Calculations on the (010) surface of ScSe5 [Cmcm] with LDA yield a surface energy γ of 0.1 J/m².

With r²SCAN+rVV10, we obtain for the (101) surface of Bi2O2(BO3) [Cmc21] a surface energy γ of 0.6 J/m².

Calculations on Mg3Ag2Ga9(101) [No. 71] with r2SCAN yield a surface energy γ of 0.7 J/m².

Calculations on Ba2YReO6(100) [No. 225] with r2SCAN yield a surface energy γ of 1.1 J/m².